Simulation summary

- monoclinic Cs2Tl3Br5 [C2/m, No. 12]: DD-r2SCANH computed maximum gap around the Fermi energy 4.944 eV, computed HOMO-LUMO gap 4.944 eV